First-principles data

Calculations on orthorhombic LiPt2Ge (#63) with r²SCAN yield a volume of 14.6 Å³ per atom.
With r²SCAN, we obtain for the (100) surface of TmPt3Si2 (C2/m) a surface energy of 1.55 J/m².
Calculations on orthorhombic BaLaAlO4 (#19) with r²SCAN yield a shear modulus of 56 GPa and a Young's modulus of 143 GPa.
With HSE, we obtain for monoclinic ZrSe3 (zirconium triselenide) (#11) a calculated band gap of 0.70 eV. Experimentally, it has an optical gap of 1.2 eV (ZrSe3 type, optical absorption).
Calculations on orthorhombic Pt3CuAl (#65) with r²SCAN yield a formation energy of -0.60 eV per atom.
Calculations on hexagonal Hf5Si3(10-12) surface (#193) with r²SCAN yield a work function of 3.97 eV.
With a search for hops corrected in HSE06 (with a learned potential, which alone relaxed some or all structures), we obtain for tetragonal CaBe2N2 (#140) a migration barrier for interstitial Cu along the easiest path, by HSE06 of 0.877 eV.
Calculations on orthorhombic NpNiIr (#74) with r²SCAN yield a formation energy of -0.58 eV per atom.
Calculations on monoclinic CsMgTl11 (#12) with r2SCAN+rVV10 yield a bulk modulus of 31 GPa.
With r²SCAN, we obtain for tetragonal TbPd5Sn (#123) a formation energy of -0.74 eV per atom.
With r2SCAN+rVV10, we obtain for monoclinic CaBi2O4 (#12) a volume of 16.9 Å³ per atom.
With r²SCAN, we obtain for orthorhombic Hf2Ga3Al (#65) (remark: −0.12 eV on another face) an adsorption energy of H by r2SCAN of -0.59 eV.
Calculations on V2B (I4/mcm) with a learned potential, on slabs that it relaxed and DFT didn't yield a mean surface energy of the equilibrium shape, from slabs that a learned potential relaxed and DFT didn't of 3.71 J/m², a share of the equilibrium shape on its main form of face, from slabs that a learned potential relaxed and DFT didn't of 43.2 %, a flatness of the equilibrium shape, from slabs that a learned potential relaxed and DFT didn't of 1.07, an elongation of the equilibrium shape, from slabs that a learned potential relaxed and DFT didn't of 1 and a sphericity of the equilibrium shape, from slabs that a learned potential relaxed and DFT didn't of 0.98.
Calculations on orthorhombic AgSc7Hf16N16 (#69) with r²SCAN yield a bulk modulus of 171 GPa.
With GGA-PBEsol, we obtain for monoclinic Zr5N2(310) surface (#15) a work function of 3.49 eV.
With r²SCAN, we obtain for CuMg3O4 (I4/mmm) a volume of 9.2 Å³ per atom.
Calculations on SrSc2Pt3 (Pnma) with r²SCAN yield a density of 10.19 g/cm³, an energy above competing phases of 102 meV/atom, a cohesive energy of 5.56 eV/atom and a states at Fermi level of 0.53 per eV per atom.
Calculations on the (10-12) surface of SmAuPb (P63/mmc) with r²SCAN yield a work function of 3.82 eV.
Calculations on monoclinic Sr2CaTeO6 (#14) with derived from a search for surface states (r2SCAN) (remark: may differ on a face or cut of like energy) yield a share of the crystal's semilocal gap that the face keeps of 47 %.
With HSE, we obtain for Na8Tl7Ni8GeF48 (C2) a volume of 14.3 Å³ per atom.
Calculations on tetragonal MgHgSi2P4 (#82) with HSE yield a calculated least direct gap of 2.19 eV and a calculated band gap with spin-orbit coupling of 2.17 eV.
With the study of a defect (r2SCAN, against HSE06's band edges), we obtain for an antimony atom occupying a zirconium lattice site in orthorhombic ZrTaN3 (#62) a defect's formation energy in mid-gap, under the growth that favours it of 3.78 eV and a defect's formation energy in mid-gap on its cheapest site, under the growth that favours it of 3.78 eV.
Calculations on orthorhombic Sc2BiTe (#57) with r²SCAN yield a shear modulus of 39 GPa and a Young's modulus of 98 GPa.
Calculations on hexagonal AgCuAl2O4 (#187) with r²SCAN (remark: or more) yield a hole mass in the heaviest direction of 50 mₑ.